DFT results

V9InSn2(100) slab in P4_2/mmc by r²SCAN → surface energy 1.95 J/m²